Calculated properties

- Sc3TaN4 [P3m1]: r2SCAN atomic volume 11 Å^3/atom
- B2InMg2 [No. 194]: r2SCAN atomic volume 14 Å^3/atom
- Be3Zr2O7 [P-421m]: r2SCAN atomic volume 9 Å^3/atom
- As2C2Th3Y [No. 166]: PBEsol atomic volume 22 Å^3/atom